DFT results

BaBOF3 [#14] (element: B, hole: whole) was studied in HSE06, with a whole hole, where its position of the first maximum in the first derivative of the HSE06 B K-edge XAS spectrum equals 196.8 eV, its B K-edge first-peak energy (HSE06) equals 197.2 eV, its first-peak cross-section of the B K-edge XANES (HSE06) equals 10.533 Mb and its B K-edge XAS energy at maximum intensity, E_max (HSE06) equals 197.2 eV.